Calculated properties

According to PBEsol, FePd2 (Pnma) has a net moment of 1.26 μB/atom.
According to r2SCAN+U, Cu₂ZnMnIn₂O₆ (No. 6) has a volume of 12.6 Å³/atom.
According to HSE06, CrB (Cmcm) has a computed band gap of 0.00 eV. Experiment gives it a band gap of 0 eV (orthorhombic, Bf type, metallic, no gap).
At the r2SCAN+rVV10 level, ScVWO7 (P213) shows a volume of 17.9 Å³/atom.